DFT results

monoclinic Co2P (space group Cm)
functional: DFT (PBEsol)
net spin moment of the cell: 9.295 μB
largest spin moment on one atom: 0.919 μB

antiperovskite Ti3InN, titanium-site rhodium, substitution level 1/24
functional: optB88-vdW
remark: doubtful
net spin moment of the cell: 0.067 μB
largest spin moment on one atom: 0.013 μB

rhombohedral Na4RuH6 (space group R-3c), ruthenium-site manganese, substitution level 1/4
functional: DFT (PBEsol)
net spin moment of the cell: 1 μB
largest spin moment on one atom: 0.892 μB

Cu2CdSiS4 (space group Pmn21), Co substituting for Si, 1 in 4
functional: DFT (PBEsol)
net spin moment of the cell: 1 μB
largest spin moment on one atom: 0.872 μB

MgBi2O6 (space group P42/mnm), Pb substituting for Bi, 25% Pb
functional: r2SCAN+rVV10
net spin moment of the cell: 0.938 μB
largest spin moment on one atom: 0.113 μB

tetragonal In2Ge2O7 (space group I41/amd), indium-site molybdenum, substitution level 1/8
functional: DFT (r2SCAN)
net spin moment of the cell: 3.003 μB
largest spin moment on one atom: 2.542 μB

Al2O3 (space group P63/mmc), neutral Al vacancy (6-fold site), 40-atom cell
functional: DFT-LDA
net spin moment of the cell: 2.997 μB
largest spin moment on one atom: 0.369 μB

rhombohedral LiSc2NbO6 (space group R3), niobium-site tungsten, substitution level 1/4
functional: DFT (r2SCAN)
net spin moment of the cell: 1 μB

In2Ti2O7 (space group C2/m), H substituting for O (2-fold site), 1 in 21
functional: SOGGA11
net spin moment of the cell: 1 μB
largest spin moment on one atom: 0.327 μB

orthorhombic GeO2 (space group Pnma), germanium-site gallium, substitution level 1/8
functional: MS0
net spin moment of the cell: 1 μB
largest spin moment on one atom: 0.374 μB

cubic K2SiH6 (space group Fm-3m), hydrogen-site oxygen, substitution level 1/24
functional: DFT (r2SCAN)
remark: doubtful: the moment doesn't fit the electron count, so bands are partly filled on this k-mesh
net spin moment of the cell: 0.776 μB
largest spin moment on one atom: 0.065 μB

monoclinic InAl7PAs7 (space group Cm), neutral vacancy on the arsenic sublattice (site 4 of 5), cell size N_atoms = 32
functional: hybrid DFT (HSE06)
remark: doubtful
net spin moment of the cell: 0.500 μB
largest spin moment on one atom: 0.039 μB

orthorhombic GaAl3P2As2 (space group Amm2), neutral vacancy on the arsenic sublattice, cell size N_atoms = 32
functional: WC
remark: doubtful
net spin moment of the cell: 0.444 μB
largest spin moment on one atom: 0.032 μB

trigonal CsAgPbF6 (space group P312), neutral interstitial lithium, cell size N_atoms = 27
functional: DFT-LDA
net spin moment of the cell: 0.948 μB
largest spin moment on one atom: 0.222 μB

CaWO4 (space group C2/c), Hf substituting for Ca, 1 in 4
functional: DFT (r2SCAN)
remark: doubtful: the moment doesn't fit the electron count, so bands are partly filled on this k-mesh
net spin moment of the cell: 1.111 μB
largest spin moment on one atom: 0.492 μB

monoclinic KAgCdS2 (space group P2/c), neutral silver on the cadmium site, cell size N_atoms = 30
functional: DFT (PBEsol)
net spin moment of the cell: 0.990 μB
largest spin moment on one atom: 0.184 μB

triclinic Hf2MoO6 (space group P-1), molybdenum-site tungsten, substitution level 1/4
functional: HISS
net spin moment of the cell: 8 μB
largest spin moment on one atom: 1.626 μB

orthorhombic SnGeSi6 (space group Pmm2), neutral vacancy on the tin sublattice, cell size N_atoms = 32
functional: DFT-LDA
remark: doubtful
net spin moment of the cell: 0.004 μB

M-type GdTaO4 (space group C2/c), tantalum-site rhenium, doped with 25% rhenium
functional: BLYP+U
net spin moment of the cell: 30 μB
largest spin moment on one atom: 6.854 μB

trigonal Li14P2N6O3 (space group P-3), neutral vacancy on the lithium sublattice (9-fold site), cell size N_atoms = 25
functional: DFT (r2SCAN)
net spin moment of the cell: 1 μB
largest spin moment on one atom: 0.155 μB

orthorhombic FeSeO4 (space group Pmn21), oxygen-site nitrogen (site 1 of 3), doped with 6.25% nitrogen
functional: DFT (PBEsol)
remark: not the ground state
net spin moment of the cell: 17 μB
largest spin moment on one atom: 3.565 μB

rhombohedral InGaZnO4 (space group R3m), indium-site silver, substitution level 1/4
functional: DFT (PBEsol)
net spin moment of the cell: 2 μB
largest spin moment on one atom: 0.712 μB

trigonal BaCa2MgSi2O8 (space group P-3), silicon-site iron, substitution level 1/6
functional: DFT (PBEsol)
net spin moment of the cell: 4 μB
largest spin moment on one atom: 2.749 μB

In4TeS3 (space group Pm), Ge substituting for In (site 3 of 4), 6.25% Ge
functional: PBEsol+D3
net spin moment of the cell: 0.978 μB
largest spin moment on one atom: 0.247 μB

trigonal ZrSn2O6 (space group P-31m), neutral vacancy on the tin sublattice, cell size N_atoms = 27
functional: PBEsol+SOC
net spin moment of the cell: 3.999 μB
largest spin moment on one atom: 0.405 μB
largest orbital moment on one atom, in size: 0.002 μB

rhombohedral Cu2Cr3SbS8 (space group R-3m), copper-site zinc, substitution level 1/4
functional: HISS
net spin moment of the cell: 17.02 μB
largest spin moment on one atom: 2.911 μB

tetragonal Sr2SnO4 (space group P42/ncm), oxygen-site phosphorus (site 2 of 3), substitution level 1/16
functional: DFT (PBEsol)
remark: doubtful: the moment doesn't fit the electron count, so bands are partly filled on this k-mesh
net spin moment of the cell: 0.750 μB
largest spin moment on one atom: 0.323 μB

hexagonal CdZn2S3 (space group P63mc), zinc-site aluminum (site 2 of 2), substitution level 1/16
functional: DFT (PBEsol)
remark: doubtful: the moment doesn't fit the electron count, so bands are partly filled on this k-mesh
net spin moment of the cell: 0.520 μB
largest spin moment on one atom: 0.024 μB

high-pressure delta-V2O5, vanadium-site molybdenum, substitution level 1/12
functional: AM05
remark: doubtful
net spin moment of the cell: 0.361 μB
largest spin moment on one atom: 0.130 μB

spinel Ni2GeO4, nickel-site rhodium, substitution level 1/8
functional: DFT (PBEsol)
net spin moment of the cell: 13 μB
largest spin moment on one atom: 1.516 μB

MgVI4, neutral vacancy on the iodine sublattice (next to 1 Mg and 2 V) in a sheet, cell size N_atoms = 36
functional: DFT (r2SCAN)
net spin moment of the cell: 19 μB
largest spin moment on one atom: 3.002 μB

rhombohedral MgTe (space group R3m), tellurium-site phosphorus (site 3 of 3), substitution level 1/12
functional: TASK
remark: doubtful: the moment doesn't fit the electron count, so bands are partly filled on this k-mesh
net spin moment of the cell: 0.844 μB
largest spin moment on one atom: 0.202 μB